First-principles data

| formula | symmetry | system | theory | result |
|---|---|---|---|---|
| TaW2N3 | P-6m2 | +1% biaxial strain in the (0001) plane | DFT-LDA | calculated band gap 0.0 eV |
| ordered Zr$_{0.125}$Hf$_{0.875}$Si | Pmmm, orthorhombic | - | r2SCAN meta-GGA | lattice constant a 3.866 Å; lattice constant b 7.551 Å; lattice constant c 9.654 Å; density 9.225 g/cm³; mean distance to the nearest neighbour 2.699 Å; shortest distance from Zr to its first shell of neighbours 2.713 Å |
| GaCu$_2$BS$_4$ | I$\bar{4}$, tetragonal | - | PET-OMAD-S (machine-learned potential) | elastic constant C44 61.72 GPa; Poisson's ratio (Hill average) 0.301; longitudinal speed of sound in a polycrystal 6.053 km/s; transverse speed of sound in a polycrystal 3.231 km/s; elastic Debye temperature 427.1 K |
| AgCoW$_4$ | R$\bar{3}$m, rhombohedral | keeping the W$_4$CoCu lattice | DFT (PBEsol) | net magnetic moment 0.1 μB/atom |